DFT results

[HSE06-D3(BJ)//r2SCAN+rVV10] amorphous SiO2 with 4.1×10¹⁴ OH/cm², reaction O-H* + O-Ni(acac)* → (O)2Ni* + Hacac (later ligand exchange; following O-H* + Ni(acac)2 → O-Ni(acac)* + Hacac; the grafted Ni is bonded to one O, one OH and one Si of the surface), 1.45 nm² cell (remark: r2SCAN+rVV10 missed its lab check on barriers; a second program differs on some of this step's energies; a spin crossing wasn't calculated; a structure isn't fully relaxed; one patch of a glass that a learned potential made): activation energy barrier (Ea) = 0.92 eV, activation energy of the reverse reaction starting from the adsorbed products = 0.05 eV
[HSE06-D3(BJ)//r2SCAN+rVV10] (0001) face of beta-Si3N4 carrying 6.0 NH2 and 6.0 NH groups per square nanometer, etch step (*N)2(*NH)HfF + HF(g) + H2O(g) → (*N)2HfF2···*NH2 + H2O(g) (HF adding across the Hf-N back bond (to *NH), with H2O as the proton's relay; Hf in place of the reacting Si atom; the site also has a dative bond to *NH), 1.50 nm² cell (remark: r2SCAN+rVV10 missed its lab check on barriers): activation energy Ea with respect to the adsorbed reactant state = 0.68 eV